We ran r²SCAN on Cd$_{2}$AlIn$_{3}$O$_{8}$ (space group R$\bar{3}$m) and found that its mean high-frequency relative permittivity is 4.184 and its orientationally averaged refractive index in the long-wavelength limit is 2.045.
When WNbC$_{2}$ (space group Amm2) is calculated with SCAN, the DOS within ~0.2 eV of E$_{F}$ is 0.596 states/eV per atom.
When SnHfF6 (space group Fm-3m) is calculated with r²SCAN, the atomic volume is 21 Å³/atom.
When SrRuCdH$_{6}$ (space group Cm) is calculated with GGA-PBEsol (remark: doubtful: it relaxed to a cell whose proportions differ from the given one's by over 8%), the reciprocal of the direction-averaged inverse hole effective mass is 5.438 mₑ, the polycrystalline shear modulus in the Voigt-Reuss-Hill approximation is 26.54 GPa, the E$_{VRH}$ is 65.61 GPa, the Poisson's ratio (Hill) is 0.236 and the isotropic aggregate V$_{P}$ is 3.814 km/s.